Calculations on SrCu2GeS4 in P3221, trigonal with r2SCAN+rVV10 yield a G of 34 GPa and an elastic modulus of 87 GPa. With r2SCAN, we obtain for Sr2Ir2In in C2/c a G of 32 GPa and an elastic modulus of 84 GPa. Calculations on Ba2InO3Cl in P4/nmm with r2SCAN+rVV10 yield a G of 37 GPa and an elastic modulus of 97 GPa. Calculations on Y3IrO6 in R-3 with r2SCAN yield a G of 37 GPa and an elastic modulus of 99 GPa. With r2SCAN, we obtain for Sc2HfN3 in I4/mmm, tetragonal a G of 184 GPa and an elastic modulus of 439 GPa. With r2SCAN, we obtain for TiNb3C4 in R-3m, rhombohedral a G of 210 GPa and an elastic modulus of 510 GPa. Calculations on melilite-type Ba2ZnGe2O7 with r2SCAN yield a G of 36 GPa and an elastic modulus of 94 GPa. With r2SCAN+rVV10, we obtain for CsNaS in P4/nmm, tetragonal a G of 12 GPa and an elastic modulus of 32 GPa.